r²SCAN+rVV10 predicts that BeSiS3 (C2221) has a bulk modulus B of 61 GPa.